First-principles data

At the DFT (r2SCAN) level, TaPd$_2$Au (Pmmm) shows a lightness (L*) of 78, a colour parameter a* of -3, a colour coordinate b* of 2 and a C* value in CIELAB color space of 3.